tetragonal Al1 Tc2 (I4/mmm) / r²SCAN / volume-specific absorption cross-section σ_abs/V of a small sphere in H₂O (400–700 nm): 5.3 μm²/μm³ / volume-specific absorption cross-section σ_abs/V of a small sphere in H₂O (700–1350 nm): 2.9 μm²/μm³